First-principles data

At the r²SCAN level, Ni₅Rh₄Co₂ (space group P1̄) (remark: doubtful) shows an average volume per atom of 12.0 Å³ per atom. According to GGA-PBEsol, a neutral Zr vacancy in a sheet of ZrHfSSe₃ (periodic cell with 48 atoms) (remark: doubtful) has an ionization potential (IP) of 5.72 eV. At the LDA level, a sheet of W2S3Te (space group P2/m) (2 layers) shows an ionization potential (IP) of 5.92 eV. At the r2SCAN+SOC level, Sb substituting for Se (site 2 of 2) in 4Hb-TaSe2 (space group P63/mmc) (1 in 32) (remark: doubtful: the cells may differ in a second way, such as a distortion that only some of them made, so their differences needn't come from the stated change) shows an average DOS within approximately ±0.4 eV of the Fermi level of 0.513 states/eV per atom. At the GGA-PBEsol level, SnNiNb (110) (space group F4̄3m) (12.6 Å slab) shows a workfunction of 4.61 eV. At the GGA-PBEsol level, As incorporated on the Sn sublattice (site 1 of 2) in SnMgRbCs (space group Amm2) (sublattice concentration 1/8) (remark: doubtful) shows a substitution energy of -0.65 eV. At the GGA-PBEsol level, Co₂Sr₃O₄Cl₂ (101) (space group I4/mmm) (3.8 Å slab) shows a surface energy per unit area of 0.83 J m-2. According to PET-OMat-S (machine-learned potential), Cr₃V₃Ge₂ (space group R32) has a second-order elastic constant C44 of 106.7 GPa, a Hill-averaged Poisson ratio of 0.276, a polycrystalline longitudinal sound velocity of 6.816 km s⁻¹, a transverse sound velocity vt of the polycrystalline aggregate of 3.794 km s⁻¹ and a Debye temperature from elastic wave velocities of 539.3 K. According to HSE06, BaRuO3 (space group Imma) has a largest single-site spin moment (m_max) of 1.366 μB. At the GGA-PBEsol level, a (110) film of Pd2AgGa (about 8 Å thick, with Li for the outermost Ag) (remark: doubtful) shows an average DOS within approximately ±0.2 eV of the Fermi level of 0.332 states/eV per atom. At the r²SCAN level, RaAs₃ (space group C2/m) shows a unit-cell parameter a of 10.50 Å, a unit-cell edge length b of 7.923 Å and a length of lattice vector c of 6.232 Å. According to RS-DDH, TeSe₃O₈ (space group Pm) has a median energy of optical transitions of 8.928 eV.